DFT results

CaGeP₂S₆ [P2₁] | a learned potential, harmonic, on a structure that the potential relaxed and DFT didn't | lowest Γ-point optical phonon frequency from a machine-learned potential (negative if imaginary) 55 cm-1 | ML-potential frequency of the top Gamma-point phonon excluding the LO shift 641 cm-1 | lowest cell-doubling zone-boundary phonon frequency (MLIP, imaginary modes shown as negative) 38 cm-1 | most negative phonon frequency (MLIP, 0 if no imaginary modes) 0 cm-1 | phonon ω_max (MLIP) 648 cm-1 | MLIP-predicted mean phonon wavenumber 257 cm-1